Calculated properties

| Formula | Symmetry | Case | Method | Remark | Result |
|---|---|---|---|---|---|
| TaVMo | - | (100) film, about 8 Å thick (on the ordered crystal's own axes) | vdW-DF-cx | - | density of states N(E) averaged over approximately EF ± 0.2 eV 0.902 states/eV per atom |
| Mo2Si3C5 | Imm2 | (010) surface, 22.9 Å film | MS1 | - | density of states N(E) averaged over approximately EF ± 0.2 eV 0.449 states/eV per atom |
| (101)-oriented Nb5Se4 surface | #87 | film 6.4 angstroms in thickness | DFT-PBEsol | - | density of states N(E) averaged over approximately EF ± 0.2 eV 0.599 states/eV per atom |
| (110)-oriented Mg3Y4Ru2 surface | #10 | film 13.6 angstroms in thickness | hybrid DFT (HSE06) | - | density of states N(E) averaged over approximately EF ± 0.2 eV 0.559 states/eV per atom |
| WOF3 | #63 | two-dimensional structure, 1L nanosheet | vdW-DF2 | - | density of states N(E) averaged over approximately EF ± 0.2 eV 0.830 states/eV per atom |
| (10-10)-oriented K2AlF6 surface | #164 | film 9.7 angstroms in thickness | r2SCAN+D3(BJ)-ATM | doubtful: a missing or small moment may come from starting with too little spin, or none | density of states N(E) averaged over approximately EF ± 0.2 eV 1.455 states/eV per atom |
| TaSiP | - | (100)-oriented film, about 8 Å thick, orientation given in the ordered crystal's axes, with vanadium in place of the outermost tantalum | DFT (LDA) | - | density of states N(E) averaged over approximately EF ± 0.2 eV 0.577 states/eV per atom; largest single-site spin moment (m_max) 0.000 Bohr magnetons |
| (100)-oriented LaRhPdSi2 surface | #119 | film 4.1 angstroms in thickness | r2SCAN+SOC | - | density of states N(E) averaged over approximately EF ± 0.2 eV 0.842 states/eV per atom |
| AuBi | - | (10-10)-oriented film, approx. thickness 12 Å, Sn instead of the outermost Bi | DFT (r2SCAN) | - | density of states N(E) averaged over approximately EF ± 0.2 eV 0.341 states/eV per atom |
| TaW2 | C2/m | (001) surface, 6.1 Å film | N12 | - | density of states N(E) averaged over approximately EF ± 0.2 eV 0.811 states/eV per atom |
| (10-10)-oriented LuCuIn surface | #189 | film 18.9 angstroms in thickness | AM05 | - | density of states N(E) averaged over approximately EF ± 0.2 eV 0.550 states/eV per atom |
| (11-20)-oriented HfNiP surface | #194 | film 3.7 angstroms in thickness | DFT-PBEsol | - | density of states N(E) averaged over approximately EF ± 0.2 eV 0.814 states/eV per atom |
| (001)-oriented Ta2Nb2Ru surface | #139 | film 16.3 angstroms in thickness | HISS | - | density of states N(E) averaged over approximately EF ± 0.2 eV 0.773 states/eV per atom |
| SrCuSn2 | #63 | - | DFT (r2SCAN) | - | density of states N(E) averaged over approximately EF ± 0.2 eV 0.315 states/eV per atom |
| ScPt2Zn | P4/mmm | (110) surface, 9.3 Å film | DFT-PBEsol | - | density of states N(E) averaged over approximately EF ± 0.2 eV 0.316 states/eV per atom |
| CaFeNiAs2 | - | (100)-oriented film, approx. thickness 8 Å, Bi instead of the outermost As | DFT (r2SCAN) | - | density of states N(E) averaged over approximately EF ± 0.2 eV 0.396 states/eV per atom; degree of spin polarisation around EF -10.00 %; largest single-site spin moment (m_max) 2.831 Bohr magnetons |
| V3C | Cmcm | - | optPBE-vdW | - | density of states N(E) averaged over approximately EF ± 0.2 eV 0.543 states/eV per atom |
| CeRh2Sn2 | P4/nmm | - | r2SCAN+SOC | - | density of states N(E) averaged over approximately EF ± 0.2 eV 0.728 states/eV per atom; largest single-site spin moment (m_max) 0.922 Bohr magnetons; largest orbital moment magnitude on any atom 0.203 Bohr magnetons |
| La3Pt4Ge2 | #12 | - | hybrid DFT (HSE06) | - | density of states N(E) averaged over approximately EF ± 0.2 eV 0.480 states/eV per atom |
| (110)-oriented Sc2PtSn surface | #123 | film 9.3 angstroms in thickness | vdW-DF | - | density of states N(E) averaged over approximately EF ± 0.2 eV 0.469 states/eV per atom |
| Sc4AgZn | P4/mmm | (110) surface, 4.6 Å film | DFT-PBEsol | - | density of states N(E) averaged over approximately EF ± 0.2 eV 1.276 states/eV per atom |
| (100)-oriented Ag8Al surface | #139 | film 8.5 angstroms in thickness | hybrid DFT (HSE06) | - | density of states N(E) averaged over approximately EF ± 0.2 eV 0.269 states/eV per atom |
| (100)-oriented YPt2Cu surface | #139 | film 8.2 angstroms in thickness | hybrid DFT (HSE06) | - | density of states N(E) averaged over approximately EF ± 0.2 eV 0.258 states/eV per atom |
| PtAg3 | - | (010)-oriented film, ~8 Å slab cut parallel to the {110} planes of the cubic parent structure | BEEF-vdW | doubtful | density of states N(E) averaged over approximately EF ± 0.2 eV 0.254 states/eV per atom |
| Ba2CuN2 | #139 | - | HSE12s | - | density of states N(E) averaged over approximately EF ± 0.2 eV 0.623 states/eV per atom |
| Ni2Zn2Ge | - | (10-10)-oriented film, with a thickness of about 14 Å, orientation given in the ordered crystal's own axes | hybrid DFT (HSE06) | - | density of states N(E) averaged over approximately EF ± 0.2 eV 0.322 states/eV per atom |
| V5Ge | #65 | - | DFT-PBEsol | - | density of states N(E) averaged over approximately EF ± 0.2 eV 0.911 states/eV per atom |
| MgRhSi2 | Cmcm | - | r2SCAN+D3(BJ)-ATM | - | density of states N(E) averaged over approximately EF ± 0.2 eV 0.270 states/eV per atom |
| (10-11)-oriented Mn3Ga4 surface | #166 | film 7.1 angstroms in thickness | DFT (r2SCAN) | - | density of states N(E) averaged over approximately EF ± 0.2 eV 0.471 states/eV per atom; degree of spin polarisation around EF -25.56 %; largest single-site spin moment (m_max) 3.824 Bohr magnetons |
| (100)-oriented VNi2Ga surface | #139 | film 5.9 angstroms in thickness | DFT (r2SCAN) | - | density of states N(E) averaged over approximately EF ± 0.2 eV 0.899 states/eV per atom |
| Zr3Te | P4/mmm | (110) surface, 5.2 Å film | hybrid DFT (HSE06) | - | density of states N(E) averaged over approximately EF ± 0.2 eV 0.945 states/eV per atom |
| (100)-oriented TaV2Co5 surface | #139 | film 3.6 angstroms in thickness | hybrid DFT (HSE06) | - | density of states N(E) averaged over approximately EF ± 0.2 eV 0.682 states/eV per atom |